Computed values

Task: estimate the PBEsol result for ordered Mg₀.₇₅Hg₀.₂₅S₀.₂₅Se₀.₇₅ (Pm).
Answer: enthalpy of formation -0.99 eV/atom

Task: estimate the optB88-vdW result for In₂NP (Cm) (remark: doubtful: it includes the strain energy of another functional's geometry).
Answer: enthalpy of formation -0.02 eV/atom

Task: estimate the MACE-MPA-0 (machine-learned potential) result for Cu₂HgSnS₂Te₂ (Fmm2).
Answer: enthalpy of formation -0.21 eV/atom

Q: What does LDA give for Pb2MgSnS4 (Pmm2)?
A: The enthalpy of formation is -0.78 eV/atom.

Q: What does MACE-MPA-0 (machine-learned potential) give for Sc₂PbSb (Cmcm)?
A: The enthalpy of formation is -0.63 eV/atom.

Task: estimate the mBEEF result for Ni₈Ag (I4/mmm) (remark: doubtful: it includes the strain energy of another functional's geometry).
Answer: enthalpy of formation 0.11 eV/atom

Q: What does SOGGA give for In4AsSb3 (I-42m)?
A: The enthalpy of formation is -0.05 eV/atom.

Q: What does rev-vdW-DF2 give for HCl₃ (P2₁/m)?
A: The enthalpy of formation is -0.35 eV/atom.

Task: estimate the r2SCAN+rVV10 result for Nb₂ZrS₄Te₂ (P-3m1).
Answer: enthalpy of formation -1.18 eV/atom

Task: estimate the PBEsol result for Fe₂CoNi₉ (P4/mmm).
Answer: enthalpy of formation -0.04 eV/atom

Q: What does HSE06 give for Lu₅Cu₄Al (P4/mmm)?
A: The enthalpy of formation is -0.31 eV/atom.

Task: estimate the LAK result for SrMoSe4 (I41/amd).
Answer: enthalpy of formation -0.95 eV/atom

Task: estimate the PET-OMAD-S (machine-learned potential) result for ordered In₀.₅Ga₀.₂₅Al₀.₂₅As (P3m1).
Answer: enthalpy of formation -0.25 eV/atom

Task: estimate the PET-OMat-S (machine-learned potential) result for TaZrCo₄Mo₂ (P-4m2).
Answer: enthalpy of formation 0.14 eV/atom

Q: What does r2SCAN give for In3AlP3As (P3m1)?
A: The enthalpy of formation is -0.43 eV/atom.

Task: estimate the r2SCAN-L result for Co₂Ni₂Cu (R3m) (remark: doubtful: it includes the strain energy of another functional's geometry).
Answer: enthalpy of formation 0.05 eV/atom